Calculated properties

DFT-r2SCAN predicts that an As-for-C substitution (site 2 of 2) in monoclinic C1 Ge2 Si3 (space group Cm, #8) (sublattice concentration 1/6) has a density of states within about 0.4 eV of the Fermi level of 0.089 states/eV per atom.
DFT-PBEsol gives a neutral interstitial O atom in trigonal Se1 Te2 Zn3 (space group P3m1, #156) (supercell of 36 atoms) a largest shift of a host atom of 0.559 Å.
DFT-PBE predicts that monoclinic Al1 Ga1 Sb2 (space group Cm, #8) has a shear modulus (Hill average) of 28.59 GPa, a Young's modulus (Hill average) of 71.28 GPa, a Poisson's ratio (Hill average) of 0.246, a longitudinal speed of sound in a polycrystal of 4.252 km/s, a transverse speed of sound in a polycrystal of 2.467 km/s and an elastic Debye temperature of 262.1 K.
DFT-PBEsol predicts that a Bi-for-Nb substitution (next to 3 C and 2 N) in hexagonal C2 N2 Nb3 V1 (space group P-6m2, #187) (doped with 16.7% bismuth) (remark: doubtful) has a net spin moment of the cell of 0.006 μB and a largest spin moment on one atom of 0.005 μB.
SevenNet-l3i5 (machine-learned potential) gives a (001)-oriented monoclinic Ge1 O4 Si1 surface (space group P21/c, #14) (9.4-Å-thick slab) a surface energy of 1.46 J/m².
SCAN predicts that an atomically thin sheet of Cl1 Y1 has a work function of 4.70 eV.
GFN1-xTB (tight binding) gives neutral Ge on the Si site (site 1 of 6) in trigonal Ge1 Si1 (space group P3m1, #156) (supercell of 48 atoms) a calculated gap between filled and empty levels of 0.118 eV.
DFT-PBE predicts that trigonal I1 P1 Ti1 (space group P3m1, #156) (remark: doubtful: it includes the strain energy of another functional's geometry) has a formation energy of -0.67 eV per atom.
rSCAN gives a (001)-oriented B20 CoSi surface (11.1-Å-thick slab) (remark: doubtful: it includes the strain energy of another functional's geometry) a surface energy of 2.10 J/m².
MS2 predicts that the (111) face of cubic diamond (C) (18.6 Å layer with hydrogen surface passivation) has an electron affinity of 0.62 eV.
SCAN gives an atomically thin sheet of In1 S2 Sb3 Se4 (remark: doubtful) an ionization potential of 5.39 eV.
DFT-HSE06 predicts that a (110)-oriented orthorhombic Br1 I1 In2 surface (space group Amm2, #38) (9.8-Å-thick slab) has a calculated band gap of 1.84 eV.